DFT results

Q: What does r2SCAN+rVV10 give for a sheet of SnBiSbTe4 in C2/m (2 layers)?
A: The cleavage energy is 0.30 J/m^2.

Task: estimate the DFT-LDA result for a 2D slab of C in Fmmm, No. 69 (5 monolayers) (remark: doubtful).
Answer: cleavage energy 0.18 J/m^2

Q: What does PET-MAD-S 1.6+D3(BJ) (machine-learned potential) give for a 2D slab of Re3S4Cl in P-1, No. 2 (2 monolayers)?
A: The cleavage energy is 0.32 J/m^2.

Q: What does DFT-LDA give for a 2D slab of PbBr2 in Cmce, No. 64 (3 monolayers)?
A: The cleavage energy is 0.15 J/m^2.